Compound; Case; Method; Distance between Li and its nearest neighbor P in the -1 charge state [Å]; off-center distance of the Li dopant, charge state -1 [Å]
ZB indium monophosphide; lithium substitutional on indium (LiIn); DD-RSH-CAM; 2.40; 0.09